Calculated properties

ordered TeI<sub>0.5</sub>Cl<sub>0.5</sub> [C2/m] by derived from a calculation of effective masses (r²SCAN on HSE06+D3's structure, without spin-orbit coupling) → electron–hole directional contrast (r2SCAN) 21.2
AgScTe<sub>2</sub> [P3m1] by derived from a calculation of effective masses (r²SCAN on HSE06+D3's structure, without spin-orbit coupling) → electron–hole directional contrast (r2SCAN) 3.4
InGaTe2 [R3m] by derived from a calculation of effective masses (r²SCAN on HSE06+D3's structure, without spin-orbit coupling) → electron–hole directional contrast (r2SCAN) 9.4